Computed values

Q: What does HSE06 hybrid DFT give for a Ta-on-Ga substitution (TaGa) in monoclinic gallia (charge +1, spin 1/2, on the Ga site with 6 O at a mean 2.00 Å, about Cs symmetry, nucleus: Ga with 4 O at 1.83 to 1.85 Å, 3.34 Å from the atom with the most spin, mean of 2 alike) (remark: sensitive to the k-mesh; rough, as it's sensitive to the k-mesh; the isotropic part lacks core polarization)?
A: The isotropic hf interaction constant a of ⁶⁹Ga is 57.0 MHz and the dipolar hyperfine coupling T(⁶⁹Ga) (A∥ = A_iso + 2T) is 2.06 MHz.

Task: estimate the HSE06 hybrid DFT result for Ta on Ga's site in wurtzite GaN (P63mc) (charge +1, spin 1/2, about Cs symmetry, nucleus: Ga with 4 N at 1.94 to 1.98 Å, 3.28 Å from the atom with the most spin, mean of 2 alike) (remark: rough, as it's sensitive to the k-mesh; the isotropic part lacks core polarization).
Answer: isotropic hf interaction constant a of ⁶⁹Ga 33.0 MHz and dipolar hyperfine coupling T(⁶⁹Ga) (A∥ = A_iso + 2T) 2.19 MHz